DFT results

Hf2TiN [Immm], double counting: fixed, bands: r2scan, kelvin: 600
functional: r2SCAN+DMFT at 600 K with a fixed double counting, paramagnetic
Eg (DMFT, paramagnetic): 0.0 eV
correlation-induced mass enhancement calculated with DMFT: 1.07
Sommerfeld parameter γ per f.u. in dynamical mean-field theory (DMFT): 4.2 mJ/(mol K²)
maximum single-axis long-lived local moment of the paramagnetic phase from DMFT: 0.09 μB
maximum root-mean-square z component of the instantaneous local moment in DMFT: 1.52 μB

Cr3Ir7 [C2/m]
functional: PBEsol+DMFT at 600 K with a fixed double counting, paramagnetic
Eg (DMFT, paramagnetic): 0.0 eV
correlation-induced mass enhancement calculated with DMFT: 1.89
Sommerfeld parameter γ per f.u. in dynamical mean-field theory (DMFT): 52.9 mJ/(mol K²)
maximum root-mean-square z component of the instantaneous local moment in DMFT: 2.38 μB
maximum single-axis long-lived local moment of the paramagnetic phase from DMFT: 1.21 μB

cubic Mn23Dy6 [Fm-3m]
functional: PBEsol+DMFT at 600 K with a fixed double counting, paramagnetic
remark: 4f levels left out; 4f moments left out
Eg (DMFT, paramagnetic): 0.0 eV
maximum root-mean-square z component of the instantaneous local moment in DMFT: 3.65 μB
maximum single-axis long-lived local moment of the paramagnetic phase from DMFT: 3.47 μB

monoclinic Al5Fe6Ge [P2/m]
functional: r2SCAN+DMFT at 600 K with a fixed double counting, paramagnetic
Eg (DMFT, paramagnetic): 0.0 eV
maximum root-mean-square z component of the instantaneous local moment in DMFT: 1.97 μB
long-time μ_loc (DMFT): 1.23 μB

hexagonal TiZrB4 [P6/mmm]
functional: PBEsol+DMFT at 600 K with a fixed double counting, paramagnetic
Eg (DMFT, paramagnetic): 0.0 eV
correlation-induced mass enhancement calculated with DMFT: 1.07
Sommerfeld parameter γ per f.u. in dynamical mean-field theory (DMFT): 1.7 mJ/(mol K²)
maximum root-mean-square z component of the instantaneous local moment in DMFT: 1.55 μB
maximum single-axis long-lived local moment of the paramagnetic phase from DMFT: 0.00 μB

cubic Ti3HfC4 [Pm-3m]
functional: r2SCAN+DMFT at 600 K with a fixed double counting, paramagnetic
Eg (DMFT, paramagnetic): 0.0 eV
correlation-induced mass enhancement calculated with DMFT: 1.04
Sommerfeld parameter γ per f.u. in dynamical mean-field theory (DMFT): 2.3 mJ/(mol K²)
maximum root-mean-square z component of the instantaneous local moment in DMFT: 1.47 μB
maximum single-axis long-lived local moment of the paramagnetic phase from DMFT: 0.02 μB

hexagonal Ir3FeY2 [P63/mmc], double counting: fixed, kelvin: 600
functional: r2SCAN+DMFT at 600 K with a fixed double counting, paramagnetic
Eg (DMFT, paramagnetic): 0.0 eV

rhombohedral CoMn3Si4 [R3]
functional: r2SCAN+DMFT at 600 K with a fixed double counting, paramagnetic
Eg (DMFT, paramagnetic): 0.0 eV
maximum root-mean-square z component of the instantaneous local moment in DMFT: 1.86 μB
maximum single-axis long-lived local moment of the paramagnetic phase from DMFT: 0.45 μB